| crystal | space group | method | remark | E_form [eV per atom] |
|---|---|---|---|---|
| orthorhombic ordered W0.25Mo0.75S2 | Pmm2 | DFT-LDA | doubtful: it includes the strain energy of another functional's geometry | -1.07 |